Relaxed structures from a DFT study of these cases:
- an O vacancy with added 2 H near the interface of orthorhombic Hf0.5Zr0.5O2(100) on amorphous SiO2
- an O vacancy near the interface of orthorhombic Hf0.5Zr0.5O2(100) on amorphous SiO2

They can include metastable forms and reference structures, such as a clean host or a free molecule. Learned potentials proposed many of the starting structures, and made any amorphous part.

A periodic cell (H2Hf25O173Si37Zr25, charge +2), relaxed in r2SCAN:
262
Lattice="11.3069 0 0 0.0483 11.343 0 0 0 25.8547" pbc="T T T"
O 9.683 8.006 0.016
O 11.198 10.277 0.03
O 6.725 1.095 0.147
O 2.874 6.024 0.091
O 4.945 7.662 0.208
O 9.307 1.911 0.285
O 0.363 6.811 0.275
O 7.27 8.859 0.268
O 4.862 4.13 0.389
O 2.458 10.947 0.359
Zr 2.413 1.864 0.938
Hf 1.101 5.01 0.945
Zr 9.111 4.148 0.952
Hf 3.564 9.322 1.04
Zr 11.293 8.615 1.196
Zr 4.63 5.859 1.276
Zr 6.829 10.72 1.261
Hf 10.461 0.626 1.429
Hf 5.9 2.801 1.355
Hf 8.223 7.413 1.408
O 8.792 10.764 1.738
O 4.243 1.612 1.76
O 10.921 3.723 1.821
O 6.581 6.214 1.854
O 1.874 8.465 1.854
O 0.933 1.108 2.445
O 7.676 3.343 2.428
O 2.024 3.421 2.435
O 5.307 10.102 2.378
O 3.162 5.601 2.618
O 8.886 5.629 2.588
O 4.165 7.925 2.647
O 9.903 7.948 2.564
O 6.476 1.042 2.741
O 11.034 10.255 2.683
O 0.684 6.168 2.915
O 5.27 4.06 2.995
O 7.479 8.697 2.972
O 3.005 10.743 3.023
O 9.783 1.645 3.101
Zr 4.585 0.53 3.609
Zr 0.253 2.874 3.61
Zr 7.048 5.138 3.648
Zr 2.42 7.355 3.606
Zr 9.263 9.721 3.719
Hf 7.942 1.838 4.015
Hf 3.417 4.103 4.004
Hf 10.299 6.326 4.015
Hf 5.644 8.613 3.951
Hf 1.252 10.908 3.974
O 3.49 2.014 4.451
O 10.33 4.266 4.517
O 5.813 6.555 4.471
O 1.237 8.816 4.49
O 8.091 11.128 4.529
O 0.504 1.305 5.026
O 5.065 10.362 5.02
O 7.289 3.581 5.063
O 2.751 5.837 5.109
O 9.566 8.116 5.062
O 1.673 3.58 5.239
O 8.461 5.856 5.226
O 6.179 1.323 5.344
O 3.934 8.109 5.26
O 10.709 10.408 5.274
O 4.678 4.277 5.717
O 0.183 6.545 5.72
O 6.956 8.835 5.679
O 2.473 11.107 5.715
O 9.164 2.044 5.761
Zr 2.303 1.824 6.283
Zr 9.102 4.109 6.297
Zr 4.569 6.369 6.274
Zr 0.072 8.655 6.265
Zr 6.851 10.913 6.283
Hf 10.362 0.658 6.603
Hf 8.118 7.453 6.589
Hf 3.651 9.704 6.604
Hf 5.852 2.907 6.661
Hf 1.359 5.158 6.656
O 6.421 6.262 7.119
O 1.924 8.588 7.136
O 4.135 1.77 7.191
O 10.945 4.003 7.176
O 8.674 10.867 7.189
O 0.815 1.159 7.599
O 7.615 3.465 7.736
O 3.138 5.684 7.701
O 9.884 7.989 7.654
O 5.398 10.264 7.658
O 11.036 10.242 7.83
O 8.774 5.721 7.856
O 4.277 8.011 7.878
O 6.529 1.185 8.002
O 1.986 3.421 7.967
O 7.508 8.597 8.345
O 9.757 1.783 8.442
O 5.229 3.988 8.445
O 0.745 6.297 8.353
O 3.062 10.849 8.381
Zr 6.931 5.258 8.913
Zr 2.5 7.465 8.876
Zr 9.219 9.771 8.885
Zr 4.74 0.667 8.958
Zr 0.16 2.919 8.959
Hf 1.213 10.857 9.134
Hf 10.201 6.463 9.181
Hf 5.697 8.74 9.292
Hf 7.922 1.972 9.358
Hf 3.413 4.08 9.354
O 5.681 6.641 9.71
O 1.212 8.802 9.669
O 10.294 4.4 9.838
O 3.537 2.006 10.008
O 8.308 11.322 10.025
O 0.645 1.243 10.111
O 2.723 5.867 10.281
O 9.595 8.196 10.259
O 5.176 10.499 10.257
O 7.279 3.744 10.441
O 8.396 6.025 10.428
O 10.716 10.417 10.371
O 3.88 8.249 10.581
O 6.188 1.492 10.665
O 1.59 3.585 10.68
O 11.305 6.597 11.026
O 7.019 8.989 10.976
O 4.63 4.325 11.106
O 2.276 10.863 11.145
O 9.165 2.264 11.164
Zr 0.13 8.708 11.443
Zr 2.189 1.572 11.501
Zr 9.024 4.332 11.502
Zr 4.456 6.447 11.468
Hf 9.955 0.451 11.652
Zr 6.74 10.996 11.699
Hf 1.239 5.336 11.853
Hf 8.232 7.604 11.857
Hf 5.885 3.074 12.111
O 6.386 6.439 12.192
O 1.803 8.255 12.347
Hf 3.338 9.52 12.333
O 10.859 4.065 12.534
O 0.255 1.518 12.613
O 8.459 11.185 12.655
O 3.011 5.841 12.882
O 9.893 8.222 12.919
O 3.433 1.063 13.031
O 10.971 10.391 12.971
O 8.766 5.847 13.056
O 5.134 10.434 13.102
O 6.073 1.306 13.177
O 4.601 7.803 13.214
O 1.897 3.301 13.345
O 7.411 3.844 13.256
Si 0.293 2.925 13.351
Si 6.096 7.314 13.598
O 7.291 8.352 13.575
O 4.542 3.438 13.687
Si 4.768 0.547 13.788
O 0.781 5.902 13.799
Si 10.341 9.33 14.023
Si 7.747 5.193 14.153
O 2.686 9.917 14.226
Si 2.256 6.178 14.346
Si 3.159 3.576 14.437
O 6.455 6.088 14.651
O 11.055 2.701 14.847
O 0.278 8.788 14.898
O 2.842 4.94 15.237
O 2.513 7.484 15.242
Si 1.868 8.97 15.219
O 9.201 9.675 15.153
O 4.73 0.704 15.428
O 8.57 4.936 15.547
O 2.854 2.484 15.676
O 0.332 0.188 15.946
Si 11.161 1.674 16.027
H 9.05 0.775 16.183
Si 4.177 1.859 16.419
O 9.538 1.552 16.524
O 9.424 7.318 16.453
O 5.233 3.101 16.597
Si 9.158 8.918 16.601
Si 9.364 5.735 16.705
O 1.775 9.557 16.776
H 1.527 2.832 16.927
O 10.797 4.938 16.902
O 0.6 2.608 17.241
Si 0.491 10.416 17.211
O 7.734 9.167 17.368
O 10.388 9.626 17.419
O 7.649 2.993 17.546
O 3.72 1.431 17.924
Si 6.145 3.543 17.854
Si 8.982 2.306 18.027
Si 10.85 3.817 18.062
O 6.253 5.126 18.178
O 8.814 5.421 18.22
O 0.535 0.087 18.491
O 8.762 0.976 18.854
Si 7.09 8.884 18.86
O 5.651 2.699 19.132
Si 7.466 5.784 19.079
O 7.531 7.374 19.231
O 5.488 8.881 19.165
Si 4.332 1.793 19.409
O 0.312 4.187 19.389
O 1.087 6.737 19.597
O 1 9.377 19.778
O 7.713 10.047 19.799
Si 0.39 10.836 20.012
O 4.781 0.445 20.137
Si 8.688 11.278 20.12
O 3.361 2.589 20.43
Si 0.982 5.316 20.372
Si 1.58 8.046 20.444
O 3.184 8.179 20.375
O 10.148 10.708 20.408
O 7.506 5.042 20.5
Si 4.734 8.551 20.592
O 2.473 4.928 20.784
O 1.042 0.414 21.108
O 5.009 4.483 21.136
O 8.127 0.854 21.302
Si 3.538 3.903 21.409
O 5.458 7.326 21.355
O 4.895 9.761 21.649
Si 4.693 0.009 21.71
Si 6.514 4.564 21.711
O 0.092 5.462 21.703
O 0.896 7.936 21.91
O 7.019 3.108 22.152
O 3.298 0.407 22.354
Si 7.242 1.547 22.443
Si 1.728 0.65 22.559
O 5.852 0.746 22.554
Si 0.391 6.65 22.796
O 6.496 5.622 22.935
Si 5.551 6.952 22.94
O 3.368 3.724 23.009
O 1.427 2.147 23.093
O 4.104 6.717 23.596
O 10.368 6.809 23.677
O 1.24 10.932 23.662
O 8.114 1.439 23.792
O 1.629 6.318 23.75
O 6.259 8.159 23.771
Si 2.505 2.88 24.117
Si 2.839 6.989 24.619
O 3.309 1.76 24.934
O 2.685 8.514 25.122
Si 7.928 1.937 25.296
Si 10.185 6.47 25.274
Si 5.904 8.679 25.25
Si 1.144 11.111 25.257
O 1.855 3.612 25.459
O 10.684 4.829 25.518
O 7.433 3.438 25.639
O 5.226 10.111 25.592
O 0.59 1.24 25.762
O 8.634 5.922 25.818

A periodic cell (H2Hf25O173Si37Zr25, charge +4), relaxed in HSE06:
262
Lattice="11.3069 0 0 0.0483 11.343 0 0 0 25.8547" pbc="T T T"
O 11.243 10.262 0.013
O 6.776 1.072 0.132
O 2.904 6.028 0.092
O 9.348 1.889 0.236
O 4.969 7.669 0.19
O 7.293 8.862 0.24
O 0.395 6.804 0.255
O 4.924 4.155 0.38
O 2.495 10.962 0.351
Zr 2.439 1.851 0.934
Zr 9.149 4.133 0.928
Hf 1.125 5.017 0.969
Hf 3.586 9.333 1.066
Zr 11.326 8.598 1.167
Hf 5.934 2.798 1.334
Zr 4.662 5.867 1.26
Zr 6.866 10.711 1.264
Hf 10.489 0.61 1.411
Hf 8.251 7.401 1.376
O 8.823 10.756 1.732
O 4.267 1.621 1.751
O 10.944 3.731 1.827
O 6.601 6.223 1.857
O 1.889 8.467 1.874
O 0.962 1.095 2.43
O 7.71 3.335 2.4
O 2.045 3.4 2.44
O 5.35 10.091 2.384
O 9.936 7.936 2.531
O 3.202 5.586 2.61
O 8.91 5.619 2.565
O 4.189 7.913 2.638
O 6.502 1.031 2.717
O 11.062 10.235 2.662
O 0.726 6.166 2.907
O 7.521 8.694 2.946
O 5.312 4.05 2.985
O 3.045 10.736 2.996
O 9.822 1.643 3.073
Zr 4.623 0.513 3.584
Zr 0.285 2.847 3.587
Zr 7.078 5.119 3.619
Zr 2.455 7.331 3.59
Zr 9.297 9.698 3.686
Hf 5.684 8.59 3.934
Hf 7.978 1.82 3.987
Hf 3.453 4.078 3.987
Hf 10.326 6.306 3.99
Hf 1.285 10.88 3.951
O 3.54 1.991 4.447
O 10.381 4.252 4.505
O 5.858 6.534 4.477
O 1.295 8.793 4.502
O 8.14 11.111 4.507
O 0.551 1.28 5.006
O 7.336 3.562 5.034
O 9.613 8.095 5.036
O 5.102 10.344 4.996
O 2.792 5.817 5.113
O 1.712 3.554 5.222
O 8.503 5.829 5.195
O 3.978 8.079 5.245
O 10.75 10.377 5.247
O 6.225 1.299 5.313
O 7.006 8.826 5.649
O 9.217 2.029 5.73
O 4.711 4.264 5.707
O 0.215 6.524 5.718
O 2.507 11.085 5.696
Zr 2.335 1.795 6.248
Zr 9.157 4.074 6.242
Zr 4.607 6.337 6.25
Zr 0.104 8.626 6.229
Zr 6.898 10.893 6.237
Hf 8.153 7.425 6.545
Hf 10.409 0.632 6.574
Hf 5.877 2.876 6.63
Hf 1.391 5.124 6.639
Hf 3.679 9.675 6.567
O 6.458 6.24 7.106
O 4.163 1.737 7.17
O 10.987 3.974 7.161
O 1.948 8.559 7.152
O 8.714 10.856 7.167
O 0.862 1.128 7.585
O 9.919 7.954 7.631
O 5.428 10.248 7.601
O 7.656 3.432 7.691
O 3.167 5.665 7.745
O 8.809 5.681 7.803
O 4.309 7.979 7.841
O 11.075 10.206 7.8
O 2.033 3.382 7.926
O 6.563 1.159 7.956
O 7.566 8.602 8.303
O 9.82 1.739 8.418
O 5.263 3.95 8.435
O 0.791 6.245 8.386
O 3.104 10.808 8.38
Zr 7.003 5.169 8.831
Zr 2.521 7.435 8.834
Zr 9.266 9.748 8.836
Zr 4.774 0.648 8.902
Zr 0.221 2.883 8.928
Hf 10.21 6.412 9.131
Hf 1.247 10.795 9.113
Hf 5.745 8.756 9.191
Hf 7.985 1.909 9.297
Hf 3.398 4.026 9.361
O 5.787 6.636 9.64
O 1.203 8.728 9.664
O 10.295 4.336 9.765
O 3.585 1.964 10.02
O 8.347 11.27 9.989
O 0.693 1.184 10.099
O 9.631 8.171 10.243
O 5.264 10.485 10.17
O 7.363 3.693 10.381
O 2.765 5.85 10.433
O 8.424 5.983 10.376
O 10.747 10.378 10.352
O 3.93 8.211 10.485
O 6.264 1.433 10.594
O 1.619 3.586 10.606
O 7.008 8.914 10.954
O 4.711 4.326 11.069
O 11.158 6.488 11.078
O 9.221 2.227 11.151
Zr 4.658 6.399 11.235
O 2.268 10.732 11.173
Zr 9.122 4.297 11.437
Zr 0.101 8.646 11.393
Zr 2.193 1.533 11.467
Hf 10.004 0.42 11.643
Zr 6.769 10.924 11.638
Hf 8.235 7.551 11.825
Hf 6.015 2.976 11.988
Hf 1.262 5.544 11.955
O 6.474 6.318 12.145
O 1.791 7.825 12.186
Hf 3.3 9.31 12.255
O 10.962 4.156 12.51
O 0.291 1.563 12.62
O 8.505 11.078 12.581
O 9.881 8.192 12.915
O 11.056 10.308 12.934
O 3.358 1.016 13.025
O 8.806 5.798 13.018
O 5.011 10.335 13.002
O 6.063 1.148 13.07
O 4.53 7.509 13.088
O 1.985 3.402 13.194
O 7.507 3.745 13.215
Si 0.37 2.989 13.33
O 4.674 3.245 13.459
Si 6.059 7.154 13.54
O 7.201 8.246 13.555
Si 4.713 0.47 13.697
O 1.122 5.822 13.985
Si 10.344 9.309 13.992
Si 7.759 5.128 14.065
O 2.621 9.64 14.115
Si 3.331 3.575 14.185
O 3.462 5.126 14.609
O 6.418 5.935 14.579
O 11.1 2.869 14.823
O 0.231 8.724 14.939
O 9.204 9.723 15.093
Si 2.175 5.929 15.191
Si 1.83 8.87 15.247
O 4.662 0.69 15.356
O 2.9 2.619 15.446
O 8.546 5.04 15.523
O 2.476 7.444 15.619
O 0.421 0.525 16.026
Si 11.15 2.017 16.157
Si 4.084 1.902 16.27
O 5.183 3.119 16.438
O 9.601 1.704 16.641
O 1.93 5.115 16.612
Si 9.34 5.912 16.579
O 9.275 7.502 16.556
Si 9.134 9.131 16.591
O 1.774 9.71 16.683
O 10.77 5.308 16.812
Si 0.51 10.598 17.028
O 0.511 2.912 17.306
O 7.555 3.147 17.373
O 7.747 9.442 17.406
O 10.408 9.883 17.361
Si 8.359 1.841 17.534
Si 0.719 4.531 17.454
Si 6.014 3.656 17.682
O 3.588 1.551 17.818
O 6.185 5.237 17.989
O 8.748 5.497 18.199
H 1.663 0.712 18.384
O 0.878 0.14 18.488
O 7.931 0.798 18.588
H 9.491 5.349 18.806
Si 7.065 9.034 18.849
O 5.537 2.861 18.977
Si 7.263 5.897 18.999
O 7.375 7.462 19.026
O 0.677 4.724 19.051
O 5.486 9.157 19.187
Si 4.226 1.96 19.301
O 1.426 7.118 19.643
O 10.02 0.079 19.872
Si 8.429 0.053 19.997
O 0.587 9.524 19.998
O 7.871 9.921 19.951
O 4.7 0.634 20.051
Si 0.29 11.065 20.06
O 3.266 2.759 20.325
Si 1.241 5.636 20.268
O 7.42 5.184 20.393
O 3.113 8.95 20.491
Si 1.594 8.406 20.6
Si 4.728 8.927 20.643
O 2.669 5.174 20.806
O 0.928 0.586 21.168
O 7.996 0.986 21.184
O 5.091 4.376 21.19
O 5.242 7.56 21.327
Si 3.553 3.985 21.413
O 0.216 5.679 21.513
Si 4.699 0.295 21.66
Si 6.569 4.685 21.714
O 5.17 10.093 21.668
O 0.988 8.091 22.055
O 3.247 0.516 22.25
O 7.318 3.351 22.176
O 5.744 1.239 22.435
Si 7.264 1.762 22.404
Si 1.705 0.751 22.604
O 6.503 5.852 22.806
Si 0.451 6.712 22.78
Si 5.482 7.117 22.891
O 3.329 3.755 22.987
O 1.384 2.224 23.148
O 4.098 6.761 23.595
O 10.407 6.758 23.64
O 8.092 1.445 23.737
O 1.656 6.313 23.743
O 6.199 8.301 23.727
O 1.278 10.969 23.652
Si 2.508 2.924 24.141
Si 2.841 7.006 24.638
O 3.312 1.774 24.905
O 2.681 8.525 25.145
Si 7.961 1.918 25.269
Si 10.222 6.45 25.252
Si 5.909 8.715 25.253
Si 1.182 11.111 25.257
O 1.896 3.619 25.503
O 10.72 4.82 25.523
O 7.474 3.417 25.617
O 5.24 10.134 25.637
O 0.622 1.233 25.761
O 8.672 5.902 25.802
O 9.719 7.986 25.838

A periodic cell (H2Hf25O173Si37Zr25, charge +4), relaxed in HSE06:
262
Lattice="11.3069 0 0 0.0483 11.343 0 0 0 25.8547" pbc="T T T"
O 2.902 6.035 0.045
O 11.248 10.262 0.014
O 6.789 1.08 0.1
O 9.353 1.899 0.236
O 0.396 6.801 0.239
O 4.96 7.686 0.183
O 7.292 8.87 0.256
O 4.915 4.152 0.381
O 2.501 10.97 0.368
Zr 2.449 1.852 0.927
Zr 9.155 4.134 0.935
Hf 1.132 5.012 0.943
Hf 3.59 9.341 1.073
Zr 4.657 5.878 1.232
Zr 11.334 8.593 1.158
Hf 5.943 2.803 1.327
Zr 6.871 10.733 1.25
Hf 10.494 0.612 1.405
Hf 8.253 7.403 1.376
O 4.278 1.617 1.746
O 8.827 10.758 1.727
O 10.957 3.736 1.825
O 6.596 6.222 1.849
O 1.894 8.468 1.877
O 0.968 1.097 2.428
O 7.718 3.339 2.403
O 2.056 3.401 2.429
O 5.367 10.096 2.382
O 9.945 7.936 2.525
O 3.21 5.589 2.589
O 8.911 5.622 2.568
O 4.193 7.919 2.641
O 6.515 1.039 2.702
O 11.069 10.236 2.659
O 0.734 6.169 2.9
O 5.321 4.038 2.988
O 7.534 8.678 2.96
O 3.056 10.735 3
O 9.832 1.647 3.07
Zr 4.636 0.517 3.579
Zr 0.297 2.849 3.58
Zr 7.078 5.121 3.616
Zr 2.458 7.329 3.584
Zr 9.303 9.698 3.681
Hf 5.691 8.592 3.933
Hf 1.292 10.881 3.948
Hf 7.988 1.825 3.982
Hf 3.462 4.079 3.974
Hf 10.334 6.308 3.983
O 3.543 1.99 4.441
O 10.392 4.253 4.503
O 5.864 6.535 4.477
O 1.308 8.795 4.502
O 8.145 11.114 4.498
O 0.56 1.282 5.008
O 7.347 3.565 5.036
O 9.624 8.095 5.03
O 5.108 10.347 4.993
O 2.803 5.816 5.101
O 1.723 3.556 5.218
O 8.511 5.831 5.192
O 10.76 10.379 5.244
O 6.228 1.303 5.3
O 3.989 8.08 5.255
O 7.013 8.83 5.65
O 9.226 2.029 5.729
O 4.718 4.265 5.702
O 0.226 6.524 5.714
O 2.512 11.086 5.702
Zr 2.345 1.797 6.244
Zr 9.173 4.076 6.237
Zr 4.613 6.334 6.248
Zr 0.113 8.627 6.223
Zr 6.905 10.897 6.229
Hf 8.159 7.427 6.537
Hf 10.422 0.636 6.572
Hf 5.89 2.88 6.622
Hf 1.401 5.124 6.636
Hf 3.686 9.677 6.568
O 6.464 6.242 7.107
O 4.172 1.74 7.166
O 11.002 3.971 7.163
O 1.954 8.567 7.158
O 8.727 10.856 7.153
O 0.878 1.126 7.595
O 9.923 7.959 7.619
O 5.434 10.253 7.595
O 7.673 3.434 7.691
O 3.174 5.668 7.738
O 8.816 5.682 7.794
O 11.087 10.208 7.799
O 6.58 1.164 7.939
O 2.043 3.38 7.931
O 4.312 7.987 7.86
O 7.569 8.607 8.303
O 9.841 1.732 8.42
O 5.277 3.948 8.428
O 0.803 6.258 8.382
O 3.115 10.808 8.4
Zr 7.013 5.169 8.826
Zr 2.531 7.439 8.837
Zr 9.266 9.754 8.827
Zr 4.793 0.655 8.893
Zr 0.241 2.873 8.939
Hf 10.218 6.417 9.114
Hf 1.252 10.791 9.109
Hf 5.753 8.766 9.195
Hf 7.998 1.917 9.289
Hf 3.409 4.016 9.369
O 5.808 6.647 9.644
O 10.321 4.343 9.747
O 1.222 8.738 9.678
O 3.601 1.946 10.035
O 8.34 11.273 9.963
O 0.718 1.166 10.13
O 9.64 8.173 10.224
O 5.302 10.504 10.157
O 10.752 10.377 10.347
O 7.391 3.7 10.388
O 2.788 5.852 10.418
O 8.436 5.983 10.361
O 3.949 8.221 10.539
O 6.286 1.458 10.582
O 1.652 3.58 10.625
O 4.735 4.319 11.045
O 7.02 8.925 10.957
O 9.271 2.237 11.127
O 11.146 6.492 11.068
Zr 4.678 6.392 11.23
O 2.297 10.704 11.272
Zr 9.159 4.305 11.424
Zr 0.094 8.645 11.387
Zr 2.25 1.48 11.5
Hf 10.062 0.446 11.631
Zr 6.797 10.947 11.612
Hf 8.227 7.546 11.805
Hf 1.275 5.574 11.934
Hf 6.048 3.004 12
O 6.488 6.285 12.151
O 1.774 7.77 12.181
Hf 3.291 9.237 12.363
O 11.017 4.148 12.465
O 8.542 11.111 12.543
O 0.35 1.573 12.659
O 9.836 8.247 12.877
O 11.083 10.324 12.935
O 6.07 1.162 13.04
O 8.845 5.805 13.004
O 4.996 10.321 13.024
O 3.406 1.06 13.096
O 4.538 7.449 13.12
O 7.581 3.735 13.216
Si 0.462 3.026 13.308
O 2.069 3.411 13.273
O 4.751 3.414 13.49
Si 6.079 7.11 13.555
O 7.198 8.224 13.554
Si 4.763 0.458 13.72
O 1.068 5.789 13.962
Si 10.277 9.363 13.963
Si 7.825 5.118 14.068
Si 3.414 3.62 14.279
O 2.591 9.391 14.254
O 6.475 5.904 14.593
O 11.164 2.964 14.807
O 3.373 5.142 14.831
O 0.082 8.707 14.954
O 9.124 9.883 15
Si 1.958 5.793 15.288
O 4.809 0.642 15.369
Si 1.656 8.761 15.373
O 3.161 2.629 15.541
O 8.646 5.077 15.521
Si 10.702 1.966 15.912
O 2.095 7.283 15.899
O 0.238 0.63 16.11
O 9.122 1.637 16.105
Si 4.346 1.873 16.321
O 8.995 7.684 16.43
O 1.519 4.689 16.498
Si 8.909 9.309 16.489
O 5.567 2.971 16.552
Si 9.197 6.135 16.589
O 1.554 9.751 16.721
O 10.682 5.749 16.99
Si 0.302 10.653 17.075
O 10.63 3 17.335
O 7.501 9.611 17.254
O 10.177 9.973 17.346
Si 0.292 4.552 17.498
Si 8.98 2.226 17.601
O 3.8 1.523 17.838
O 7.88 3.357 17.806
Si 6.214 3.605 17.871
H 8.484 4.682 18.076
O 8.544 5.682 18.119
O 6.095 5.205 18.151
H 1.357 0.769 18.504
O 0.57 0.203 18.558
O 8.935 1.108 18.692
Si 6.915 9.223 18.743
Si 7.157 6.085 19.043
O 7.305 7.654 18.962
O 5.736 2.733 19.117
O 0.546 4.481 19.069
O 5.355 9.188 19.174
Si 4.37 1.876 19.342
O 1.33 6.91 19.582
O 7.659 10.294 19.698
O 0.816 9.431 19.772
Si 8.602 0.168 20.008
O 4.749 0.522 20.085
Si 0.311 10.868 20.163
O 3.39 2.683 20.339
Si 1.124 5.454 20.263
O 7.387 5.399 20.449
O 10.065 10.886 20.407
Si 1.583 8.214 20.503
O 3.127 8.649 20.538
Si 4.718 8.842 20.657
O 2.562 5.01 20.77
O 1.06 0.446 21.149
O 8.09 1.152 21.122
O 5.061 4.49 21.156
O 5.371 7.518 21.313
Si 3.574 3.944 21.397
O 0.153 5.555 21.543
Si 4.751 0.222 21.694
Si 6.541 4.763 21.713
O 5.098 9.993 21.72
O 0.834 8.024 21.917
O 7.258 3.4 22.131
O 3.329 0.52 22.321
O 5.844 1.148 22.422
Si 7.307 1.814 22.364
Si 1.771 0.704 22.609
Si 0.388 6.668 22.741
O 6.468 5.827 22.907
Si 5.5 7.13 22.907
O 3.37 3.73 22.98
O 1.418 2.187 23.115
O 10.367 6.732 23.632
O 4.069 6.849 23.554
O 8.137 1.532 23.708
O 1.634 6.371 23.694
O 6.224 8.311 23.74
O 1.315 10.941 23.663
Si 2.525 2.906 24.122
Si 2.816 7.042 24.61
O 3.324 1.769 24.911
Si 10.214 6.445 25.248
O 2.653 8.547 25.158
Si 7.974 1.942 25.251
Si 5.913 8.729 25.257
Si 1.194 11.104 25.262
O 1.896 3.616 25.473
O 10.72 4.816 25.519
O 7.477 3.431 25.629
O 5.242 10.148 25.637
O 0.63 1.229 25.754
O 8.673 5.899 25.811
O 9.718 7.984 25.834
